## SrCaTeSe (R3m)
r²SCAN+rVV10 results
formation enthalpy: -2.13 eV/atom

## NaVN2 (R32)
r²SCAN results
formation enthalpy: -0.82 eV/atom

## PdGeTe<sub>3</sub> (R-3m)
r²SCAN+rVV10 results
formation enthalpy: -0.23 eV/atom

## Li<sub>2</sub>SrB<sub>14</sub> (P4/mbm)
r²SCAN results
formation enthalpy: -0.30 eV/atom

## Na<sub>3</sub>CrO<sub>4</sub> (P-42m)
r²SCAN results
formation enthalpy: -1.96 eV/atom

## ReTcC (P6<sub>3</sub>mc)
r²SCAN results
formation enthalpy: -0.09 eV/atom

## NaCa<sub>2</sub>Nd<sub>5</sub>Al<sub>4</sub>O<sub>16</sub> (Pmm2)
r²SCAN results
formation enthalpy: -3.40 eV/atom

## Sr<sub>3</sub>P<sub>2</sub> (strontium phosphide) (C2/m)
r²SCAN results
formation enthalpy: -1.27 eV/atom
experimental value: Sr3P2 (phase not stated): formation enthalpy -1.32 eV/atom (298 K)

## Al<sub>3</sub>TaW<sub>3</sub>N<sub>8</sub> (Cmcm)
r²SCAN results
formation enthalpy: -1.06 eV/atom

## SrZn<sub>11</sub> (I4<sub>1</sub>/amd)
r²SCAN+rVV10 results
formation enthalpy: -0.21 eV/atom

## Na<sub>2</sub>Ca<sub>2</sub>(SO<sub>4</sub>)<sub>3</sub> (I2<sub>1</sub>3)
PBEsol results
formation enthalpy: -2.10 eV/atom

## Zr2N (I41/amd)
r²SCAN+rVV10 results
formation enthalpy: -1.42 eV/atom

## CaLa<sub>2</sub>ZrO<sub>6</sub> (P2<sub>1</sub>)
r²SCAN results
formation enthalpy: -3.59 eV/atom

## Mg<sub>4</sub>ZnO<sub>5</sub> (I4/mmm)
HSE06 results
formation enthalpy: -2.52 eV/atom

## double perovskite La<sub>2</sub>MnTiO<sub>6</sub>
r²SCAN+U results
formation enthalpy: -3.39 eV/atom

## NaMo<sub>3</sub>Se<sub>3</sub> (Pnma)
r²SCAN+rVV10 results
formation enthalpy: -0.72 eV/atom

## La3Ga3Sb2O12 (Ia-3d)
r²SCAN results
formation enthalpy: -2.46 eV/atom

## CaCN<sub>2</sub> (calcium cyanamide) (R-3m)
r²SCAN+rVV10 results
formation enthalpy: -1.06 eV/atom
experimental value: formation enthalpy -83.8 kcal/mol (298 K)

## NiCrO<sub>2</sub> (P2<sub>1</sub>/m)
r²SCAN results
formation enthalpy: -1.71 eV/atom

## Y16Hf15Sb16 (I-42m), no spin
r²SCAN results
formation enthalpy: -0.84 eV/atom

## La<sub>4</sub>FeIr<sub>5</sub> (C2/m)
r²SCAN results
formation enthalpy: -0.65 eV/atom

## MgRu(SO<sub>4</sub>)<sub>2</sub> (C2/m)
HSEsol results
formation enthalpy: -1.64 eV/atom

## Li<sub>5</sub>Ba<sub>6</sub>Cu<sub>5</sub>MgGe<sub>4</sub>Si<sub>2</sub>S<sub>24</sub> (P1)
r²SCAN results
formation enthalpy: -1.27 eV/atom

## double perovskite Sr<sub>2</sub>ScTaO<sub>6</sub> (P2<sub>1</sub>/c)
r²SCAN results
formation enthalpy: -3.51 eV/atom